crystal; space group; theory; remark; result
Zn7S5SeTe; #160; DFT (r2SCAN); -; cell volume per atom 21 Å³/atom
InPu2Si; #123; hybrid DFT (HSE06); "not the ground state; doubtful: it relaxed to a cell whose proportions differ from the given one's by over 8%"; net spin moment 0.0 μB per atom